Simulation summary

Compound & System & Method & Remark & Shortest bond from adsorbate H to surface Rh [Å] & Largest change in H-H bond length on adsorption [Å] \\
\hline
H2 adsorbed on the bare (111) facet of Rh & undissociated, 1.01 molecules/nm² & r²SCAN+rVV10 & partly dissociated, with a bond stretched by over 18%; at best metastable, as a reacted form is lower in r2SCAN+rVV10 & 1.63 & 0.251 \\